First-principles data

| Crystal | Symmetry | Case | Theory | Remark | Result |
|---|---|---|---|---|---|
| gas-phase ligand-exchange reaction PtF$_{6}$ + SiH$_{3}$N(CH$_{3}$)$_{2}$ → Pt(N(CH$_{3}$)$_{2}$)F$_{5}$ + SiH$_{3}$F | - | - | transition-state theory with Eckart tunneling on ωB97M-V//ωB97X-D3(BJ) | not checked against measurements; in ωB97M-V at 300 °C it's limited by collisions, so only an upper bound; one step's saddle wasn't found in DFT; needs a change of spin, so may be far slower; overstated, as the saddle lies below the reactants; a path in another spin may be far faster; strong spin-orbit coupling is left out | triplet-channel log_10(reaction probability per collision) at 100 °C and p → ∞ 0.0; triplet-channel log_10(reaction probability per collision) at 200 °C and p → ∞ 0.0; triplet-channel log_10(reaction probability per collision) at 300 °C and p → ∞ 0.0; triplet-channel log_10(reaction probability per collision) at 400 °C and p → ∞ 0.0 |
| Si(110) with a monolayer of H (one on each outermost Si atom) | - | etch step (*Si)(*SiH)2SiCl + HF(g) → (*Si)(*SiH)SiClF + *SiH2 (HF breaking the Si-Si chain bond), cell area 1.25 nm² | r²SCAN+rVV10 | not checked against measurements | reactant adsorption energy (negative if bound) -0.24 eV; ΔE (separated reactants → product) 0.19 eV |
| baddeleyite-type HfO$_{2}$ | - | S$_{\mathrm{O}}$–Ca$_{\mathrm{Hf}}$ pair, charge +1, spin 1/2, on the O site with 3 Hf at a mean 2.08 Å, about C1 symmetry, nucleus: Ca with 6 O at 2.15 to 2.42 Å and 1 S at 2.68 Å, part of the defect, 2.68 Å from the atom with the most spin | DD-PBE0 on HSE06 geometries | this charge is never the stable one; the isotropic part lacks core polarization | A$_{iso}$(⁴³Ca) -0.26 MHz; anisotropic ⁴³Ca hyperfine constant b (A∥ = a + 2b) -0.95 MHz |
| monoclinic ZrO2 | P21/c | Mn on Zr's site, net spin 3 μB at charge 0 and 4 μB at charge -1 | HSE06 + one-dimensional multiphonon theory | from an extrapolated curve; depends on where the coupling is taken; such values missed their lab check badly, and real capture can be far faster | σ$_{n}$(T = 300 K) for direct multiphonon capture of an electron at a defect of charge 0 3.3e-22 cm²; σ$_{n}$(T = 150 K) for direct multiphonon capture of an electron at a defect of charge 0 4.2e-23 cm²; σ$_{n}$(T = 450 K) for direct multiphonon capture of an electron at a defect of charge 0 3.4e-21 cm²; nonradiative electron capture coefficient at 300 K, direct multiphonon emission, for a center initially in charge state 0 2.2e-15 cm³/s; E$_{a}$ of the electron capture cross section around 300 K, defect initially in charge state 0 0.13 eV |
| polar Pca2₁ phase of HfO$_{2}$ with 3.12 cat.% Sc and 3.12 cat.% V | - | zero pressure, one Hf$_{30}$ScVO$_{64}$ SQS | r²SCAN | not checked against measurements | bulk modulus (Voigt–Reuss–Hill average) 196 GPa; Hill average of the shear modulus, μ$_{H}$ 107 GPa |
| initially bare Ag(111), after adsorbing 10.4 H per nm² | - | 0.86 nm² cell | r²SCAN+rVV10 | - | mean atoms-in-molecules (AIM) charge on added H attached to 3 Ag in an fcc hollow -0.22 e; mean hydrogen–silver bond length for added hydrogen bound to 3 silver atoms in a face-centered cubic hollow site 1.883 angstrom |
| adsorbed NH$_{3}$ → adsorbed NH$_{2}$ + adsorbed H on Ru(10$\bar{1}$5) bearing 2.4 Me-amd ligands per nm² | - | 1.69 nm² cell, Me-amd: N,N'-dimethylacetamidinate | RPBE//rev-vdW-DF2 | any barrier to entering the layer is left out | apparent activation energy relative to the gas-phase reactant 1.14 eV |
| MoN | Pnma | point defect Mg$_{\mathrm{i}}$ | PBEsol on r²SCAN geometries | not checked against measurements; the perfect host can distort, which makes this less sure | dissolution energy of Mg, referenced to bulk Mg 7.28 eV |
| amorphous InGaZnO4 (cooled at 3 K/ps) | - | O atom (neighbours Zn at 1.89 Å (which has 4 O), Zn at 1.95 Å (5 O), Zn at 2.05 Å (3 O), In at 2.11 Å (4 O); 2.52 Å from the defect) at an O vacancy holding one H (charge +1; as H on metal; the missing O was bonded to 2 In and 2 Zn; nearest metals Zn at 1.9 Å, In at 2.0 Å, Zn at 2.3 Å, In at 2.4 Å and Ga at 3.4 Å) | r²SCAN | not checked against measurements; a learned potential made the glass; without the cell's charged background, about 0.2 eV higher per unit of positive charge; with the core hole its sign may differ | ΔE$_{B}$(O 1s, initial state) with respect to the pristine-film O average 0.22 eV; initial-state O 1s core-level binding energy shift relative to the same atom in the defect-free structure 0.55 eV |
| Ru(NH$_{2}$)$_{2}$F$_{3}$ + NH$_{3}$ → Ru(NH$_{2}$)$_{3}$F$_{2}$ + HF (gas-phase protonolysis) | - | - | PW6B95-D3(BJ)//ωB97X-D3(BJ) | the same calculation in ωB97M-V missed its lab check on transition metals' reaction enthalpies | H(products) − H(reactants) at 298 K -1.3 kJ/mol |
| aqueous SiH(GeH$_{3}$)(OH)-GeH$_{3}$ + NH$_{2}$O⁻ reaction (Si–Ge cleavage, SiGe cluster model) | - | explicit solvation by 3 further H2O, 1 mol dm⁻³ etchant, by an associative mechanism | r²SCAN-D4/SMD//B3LYP-D4 | this method missed its lab check; ωB97M-V's barriers for Ge and SiGe are far above those from measured etch rates | activation free energy at 25 °C (largest rise from the reactants or any earlier minimum) 36.8 kJ/mol; log10 k (Eyring, per bond, k in s⁻¹, 25 °C, 1 M etchant) 6.3 |
| (101) face of alpha-cristobalite SiO$_{2}$ with 2.4 O-bound trimethylsilyl groups and 2.4 OH groups per square nanometre | - | C atom (in a molecule with no bond to the surface; bonded to 3 H and C; one of 2 alike) of intact adsorbed 3-hexyne, θ = 0.61 nm⁻² | r²SCAN ΔSCF on r²SCAN+rVV10 geometries | its lab check passed, but had no case like this; one of several forms of this termination; at best metastable, as a reacted form is lower | C 1s binding energy (referenced to the vacuum level of the adsorbate-free surface, calibrated to one measured line) 289.50 eV |
| amorphous indium-zinc oxide (1:2 In:Zn) | - | H atom (neighbours Zn at 1.68 Å (which has 3 O), In at 1.95 Å (4 O); nearest O at 2.85 and 2.93 Å) at an O vacancy holding two H (charge +2; as one H on metal and a hydroxyl; the missing O was bonded to 2 In and 2 Zn; nearest metals Zn at 1.9 Å, In at 2.4 Å, Zn at 2.7 Å, In at 2.7 Å and Zn at 3.1 Å) | r²SCAN | such values missed their lab check, which had only other elements; a learned potential made the glass | ²H QCC (C_Q) 0.041 MHz; quadrupolar asymmetry parameter η$_{Q}$ 0.76 |
| the gas-phase abstraction Ru(MeCp)2 + H → Ru(cyclo[C(CH2)CHCHCHCH])(MeCp) + H2 | - | - | transition-state theory with Eckart tunneling on r²SCAN-D4//ωB97X-D3(BJ) | not checked against measurements | common logarithm of the high-pressure limiting rate coefficient in cm³ molecule⁻¹ s⁻¹ at 100 °C -10.5; common logarithm of the high-pressure limiting rate coefficient in cm³ molecule⁻¹ s⁻¹ at 200 °C -10.4; common logarithm of the high-pressure limiting rate coefficient in cm³ molecule⁻¹ s⁻¹ at 300 °C -10.3; common logarithm of the high-pressure limiting rate coefficient in cm³ molecule⁻¹ s⁻¹ at 400 °C -10.2 |
| the reaction AlH(CH3)2* → AlH(CH3)* + CH3* on Al/Rh-terminated RhAl(110) precovered with 15.8 Al per nm² | - | 1.01 nm² cell | RPBE//rev-vdW-DF2 | the surface itself rearranges; an adsorbed state may be short-lived | E$_{a}$ of the reverse step, with the products adsorbed apart as the reference 0.27 eV |
| hydroxylated (0001) surface of wurtzite ZnO with 5.6 bridging OH groups per nm² | - | surface Zn atom (bonded to 3 O, and to O of the adsorbate; 1.5 Å below the adsorbate-free surface's top heavy atom) beside the adsorbed product of the step O-ZnMe* + H2O → O-Zn(OH)* + CH4 (earlier: ZnMe2 binds at O-H and loses Me as CH4), θ = 0.92 nm⁻² | HSE06 ΔSCF on r²SCAN+rVV10 geometries | its lab check passed, but had no case like this; the slab has an unscreened polarization field; the slab's own field lowers the top's lines by roughly 0.2 eV against the substrate's; its calibration, in a metal, may not carry over; the product may have lower forms | Zn 2p3/2 binding energy (referenced to the vacuum level of the adsorbate-free surface, calibrated to one measured line) 1024.15 eV |
| clean InN(11-20) | - | reaction InCH3(g) → InCH3* (adsorption of a growth species), 1.40 nm² cell | RPBE//r²SCAN+rVV10 | not checked against measurements | adsorbate binding energy E$_{b}$ (negative if bound) -1.25 eV |
| amorphous indium-gallium oxide (2:1 In:Ga) | - | In atom (with a share of the trapped electrons; neighbours O at 2.11, 2.13, 2.24 and 2.34 Å; nearest metal Ga at 2.64 Å; 2.55 Å from the defect) at interstitial H (charge -1; as a hydroxyl; nearest metals In at 2.5 Å, Ga at 2.6 Å, In at 2.6 Å, In at 2.7 Å and In at 3.3 Å) | HSE06 ΔSCF on r²SCAN geometries | not checked against measurements; a learned potential made the glass; metals trap two of the electrons, and in HSE06 such forms are almost never as stable as charge +1; without the cell's charged background, about 0.2 eV higher per unit of positive charge | In 3d chemical shift in binding energy, referenced to the average of all In sites in the defect-free film -0.51 eV |
| phosphorus-doped InSb (F-43m) with a dopant concentration of 4.5×10²⁰ atoms/cm³ (3.12% of the antimony replaced) | - | neutral dopant repeated periodically, cell clamped at the dopant-free r2SCAN+rVV10 lattice, SO coupling ignored | r²SCAN | the same calculation in HSE06 missed its lab check | computed bandgap shift upon doping, measured between the host-like band edges -0.068 eV |
| zinc-blende CdTe | F-43m | Cl on Te's site next to Na on Cd's site, charge 0 | r²SCAN | - | q$_{Bader}$(Cd) averaged over 3 atoms 3.4 Å from the defect center 0.68 e; q$_{Bader}$(Te) averaged over 3 atoms 3.9 Å from the defect center -0.70 e; q$_{Bader}$(Te) averaged over 5 atoms 4.7 Å from the defect center -0.61 e; q$_{Bader}$(Te) averaged over 3 atoms 5.4 Å from the defect center -0.60 e; q$_{Bader}$(Cd) averaged over 2 atoms 6.3 Å from the defect center 0.61 e |
| CH$_{3}$NHCCH adsorbed on Al/Cu-terminated θ-CuAl$_{2}$ (101) slab | - | - | rev-vdW-DF2 | - | vibrational zero-point energy change accompanying adsorption 0.09 eV; total net Bader charge summed over the adsorbate atoms -1.31 e; work function change upon adsorption at one adsorbate per 1.41 nm² -0.49 eV; top harmonic vibrational frequency of the adsorbed species 3441 1/cm |
| N diffusion in Ir (bulk) | - | - | rev-vdW-DF2 | the same calculation in r2SCAN missed its lab check | E$_{m}$ of interstitial N 2.06 eV |
| bare Pt(111) | - | ordered monolayer of the sulfonic acid C6H6O3S (R-SO3H → RSO3* + ½ H2, R = phenyl), 4.28 molecules per nm², 2 per cell | optB88-vdW on rev-vdW-DF2 geometries | not checked against measurements; noisy by about 0.05 eV | substrate work function before coating 5.99 eV |
| I atom adsorbed on the Si-terminated Mo$_{5}$Si$_{3}$(110) surface | - | - | r²SCAN+rVV10//rev-vdW-DF2 | the same calculation in rev-vdW-DF2 missed its lab check | E$_{ads}$ (negative if bound) -3.14 eV; formation energy relative to HI(g) and H$_{2}$(g) -2.05 eV |